First-principles data

## surface reaction CH3NCH2* → CH3NCH* + H* on the Ni-terminated δ-Ni2Si(100) surface (axes b < a < c)
harmonic transition-state theory on rev-vdW-DF2 results
remark: this method missed its lab check on barriers
log10 of the rate constant of the forward reaction in s⁻¹ at 200 °C: 9.4
log10 of the rate constant of the forward reaction in s⁻¹ at 300 °C: 9.8
log10 of the rate constant of the forward reaction in s⁻¹ at 400 °C: 10.2
log10 of the reverse rate constant in s⁻¹ at 300 °C, per site at unit coverages: 9.2
log₁₀ of the surface reaction probability per collision from the gas phase at 300 °C: 0.0

## MoSi2(112) surface reaction SiF3CH3* → SiF2CH3* + F* (tetragonal structure, Si-terminated slab, 14.5 at./nm² of preadsorbed F), 1.24 nm² surface supercell
harmonic transition-state theory on optB88-vdW//rev-vdW-DF2 results
remark: the same calculation in rev-vdW-DF2 missed its lab check on clean surfaces' barriers; the surface itself rearranges; the layer rearranges into a lower form than its reference; an adsorbed state may be short-lived; the layer has a lower arrangement that the search missed; counts from the reactant's rearranged layer; the top may be too high, as its layer is in a higher form than the reactant's; may include a further rebuilding of the surface
log10 of the rate constant of the forward reaction in s⁻¹ at 200 °C: -14.5
log10 of the rate constant of the forward reaction in s⁻¹ at 300 °C: -9.9
log10 of the rate constant of the forward reaction in s⁻¹ at 400 °C: -6.6

## H loss from cyclo[C(CHC)CHCHCHCHCH]* to the surface, giving cyclo[C(CHC)CHCCHCHCH]* + H*, on Ru(0001)
harmonic transition-state theory on RPBE//rev-vdW-DF2 results
log10 of the rate constant of the forward reaction in s⁻¹ at 200 °C: 4.9
log10 of the rate constant of the forward reaction in s⁻¹ at 300 °C: 6.3
log10 of the rate constant of the forward reaction in s⁻¹ at 400 °C: 7.4
log10 of the reverse rate constant in s⁻¹ at 300 °C, per site at unit coverages: 8.5

## reaction Rh(acac)* → Rh* + acac* on Al/Rh-terminated RhAl(110), acac: acetylacetonate
harmonic transition-state theory on RPBE//rev-vdW-DF2 results
remark: an earlier saddle may be higher
log10 of the rate constant of the forward reaction in s⁻¹ at 200 °C: 6.3
log10 of the rate constant of the forward reaction in s⁻¹ at 300 °C: 7.6
log10 of the rate constant of the forward reaction in s⁻¹ at 400 °C: 8.5
log10 of the reverse rate constant in s⁻¹ at 300 °C, per site at unit coverages: 10.5

## dissociation step *Co(CH2CHCH2)(CO)2 → *Co(CH2CHCH2)(CO) + *CO on the (0001) facet of Co
harmonic transition-state theory on RPBE//rev-vdW-DF2 results
remark: the saddle has no imaginary mode on a rigid slab
log10 of the rate constant of the forward reaction in s⁻¹ at 200 °C: 10.7
log10 of the rate constant of the forward reaction in s⁻¹ at 300 °C: 11.2
log10 of the rate constant of the forward reaction in s⁻¹ at 400 °C: 11.5
log10 of the reverse rate constant in s⁻¹ at 300 °C, per site at unit coverages: 9.1

## CH3NH* → CH3* + NH* on Al/Ir-terminated IrAl(110)
harmonic transition-state theory on RPBE//rev-vdW-DF2 results
remark: a lower path, on which other bonds change too, may exist
log10 of the rate constant of the forward reaction in s⁻¹ at 200 °C: -7.6
log10 of the rate constant of the forward reaction in s⁻¹ at 300 °C: -3.8
log10 of the rate constant of the forward reaction in s⁻¹ at 400 °C: -1.1
log10 of the reverse rate constant in s⁻¹ at 300 °C, per site at unit coverages: -5.7

## amidine formation on Rh(111) via Me-amd(ad) + CH3CH2OH(ad) → HMe-amd(ad) + CH3CH2O(ad), HMe-amd: N,N'-dimethylacetamidine, Me-amd: N,N'-dimethylacetamidinate
harmonic transition-state theory on r2SCAN+rVV10//rev-vdW-DF2 results
remark: the same calculation in rev-vdW-DF2 missed its lab check on barriers; the slab's lower magnetic state isn't used
log10 of the site-normalized forward rate constant in s⁻¹ at unit coverages, 200 °C: 9.7
log10 of the site-normalized forward rate constant in s⁻¹ at unit coverages, 300 °C: 9.8
log10 of the site-normalized forward rate constant in s⁻¹ at unit coverages, 400 °C: 9.9
log10 of the reverse rate constant in s⁻¹ at 300 °C, per site at unit coverages: 9.9

## AlH(CH3)2(ads) + TiBr4(ads) → AlH(CH3)2Br(ads) + TiBr3(ads) on Al-terminated γ-TiAl(110)
harmonic transition-state theory on r2SCAN+rVV10//rev-vdW-DF2 results
remark: the same calculation in rev-vdW-DF2 missed its lab check on barriers; the energy of spin polarization is rev-vdW-DF2's; the barrier may be too low, as DFT didn't follow the whole path; the slab's lower magnetic state isn't used
log10 of the site-normalized forward rate constant in s⁻¹ at unit coverages, 200 °C: -3.8
log10 of the site-normalized forward rate constant in s⁻¹ at unit coverages, 300 °C: -0.9
log10 of the site-normalized forward rate constant in s⁻¹ at unit coverages, 400 °C: 1.1

## reaction Al(acac)I* → Al(acac)* + I* on Al-terminated θ-CuAl2(001), acac: acetylacetonate
harmonic transition-state theory on RPBE//rev-vdW-DF2 results
remark: the surface itself rearranges
log10 of the rate constant of the forward reaction in s⁻¹ at 200 °C: 5.3
log10 of the rate constant of the forward reaction in s⁻¹ at 300 °C: 6.8
log10 of the rate constant of the forward reaction in s⁻¹ at 400 °C: 7.9
log10 of the reverse rate constant in s⁻¹ at 300 °C, per site at unit coverages: 13.1

## reaction cyclo[CH(SiCl2)CHCHCHCH]* → (Cp)* + SiCl2* on Si-terminated CoSi2(111)
harmonic transition-state theory on RPBE//rev-vdW-DF2 results
log10 of the rate constant of the forward reaction in s⁻¹ at 200 °C: 9.9
log10 of the rate constant of the forward reaction in s⁻¹ at 300 °C: 10.6
log10 of the rate constant of the forward reaction in s⁻¹ at 400 °C: 11.1
log10 of the reverse rate constant in s⁻¹ at 300 °C, per site at unit coverages: 7.5

## dissociation of adsorbed AlH2(CH3) into adsorbed AlH(CH3) and H on the Al/Sc-terminated Al3Sc(111) surface
harmonic transition-state theory on r2SCAN+rVV10//rev-vdW-DF2 results
remark: the same calculation in rev-vdW-DF2 missed its lab check on barriers
log10 of the rate constant of the forward reaction in s⁻¹ at 200 °C: 13.0
log10 of the rate constant of the forward reaction in s⁻¹ at 300 °C: 13.1
log10 of the rate constant of the forward reaction in s⁻¹ at 400 °C: 13.0
log10 of the reverse rate constant in s⁻¹ at 300 °C, per site at unit coverages: 10.0
log₁₀ of the surface reaction probability per collision from the gas phase at 300 °C: 0.0

## MoF6* → MoF5* + F* on Mo(110) precovered with 7.1 F/nm², 1.12 nm² surface supercell
harmonic transition-state theory on optB88-vdW//rev-vdW-DF2 results
remark: the same calculation in rev-vdW-DF2 missed its lab check on clean surfaces' barriers; the layer rearranges into a higher form than its reference, and a lower one may exist; an adsorbed state may be short-lived; no saddle, as the path falls straight to the products; further bonds break past the saddle
log10 of the rate constant of the forward reaction in s⁻¹ at 200 °C: 10.0
log10 of the rate constant of the forward reaction in s⁻¹ at 300 °C: 10.1
log10 of the rate constant of the forward reaction in s⁻¹ at 400 °C: 10.2

## the reaction AlI3* → AlI2* + I* on Al-terminated Al3Ta(110)
harmonic transition-state theory on r2SCAN+rVV10//rev-vdW-DF2 results
remark: the same calculation in rev-vdW-DF2 missed its lab check on barriers
log10 of the rate constant of the forward reaction in s⁻¹ at 200 °C: 8.5
log10 of the rate constant of the forward reaction in s⁻¹ at 300 °C: 9.1
log10 of the rate constant of the forward reaction in s⁻¹ at 400 °C: 9.6
log10 of the reverse rate constant in s⁻¹ at 300 °C, per site at unit coverages: 11.4
log₁₀ of the surface reaction probability per collision from the gas phase at 300 °C: 0.0

## surface reaction H2O(ads) → OH(ads) + H(ads) on ScSi(010) with mixed Sc/Si termination (c < a < b)
harmonic transition-state theory on RPBE//rev-vdW-DF2 results
log10 of the rate constant of the forward reaction in s⁻¹ at 200 °C: 7.6
log10 of the rate constant of the forward reaction in s⁻¹ at 300 °C: 8.5
log10 of the rate constant of the forward reaction in s⁻¹ at 400 °C: 9.1
log10 of the reverse rate constant in s⁻¹ at 300 °C, per site at unit coverages: -2.7
log₁₀ of the surface reaction probability per collision from the gas phase at 300 °C: -2.5

## the reaction SiH3OH* → SiH2OH* + H* on Si-terminated tetragonal WSi2(112)
harmonic transition-state theory on r2SCAN+rVV10//rev-vdW-DF2 results
remark: the same calculation in rev-vdW-DF2 missed its lab check on barriers
log10 of the rate constant of the forward reaction in s⁻¹ at 200 °C: 7.6
log10 of the rate constant of the forward reaction in s⁻¹ at 300 °C: 8.3
log10 of the rate constant of the forward reaction in s⁻¹ at 400 °C: 8.8
log10 of the reverse rate constant in s⁻¹ at 300 °C, per site at unit coverages: -1.2
log₁₀ of the surface reaction probability per collision from the gas phase at 300 °C: -2.2

## dissociation of adsorbed C2H2 into adsorbed CHC and H on the Hf/N-terminated HfN(100) surface
harmonic transition-state theory on RPBE//rev-vdW-DF2 results
remark: the program warned about an electronic state
log10 of the rate constant of the forward reaction in s⁻¹ at 200 °C: 2.6
log10 of the rate constant of the forward reaction in s⁻¹ at 300 °C: 4.5
log10 of the rate constant of the forward reaction in s⁻¹ at 400 °C: 5.8
log10 of the reverse rate constant in s⁻¹ at 300 °C, per site at unit coverages: 4.0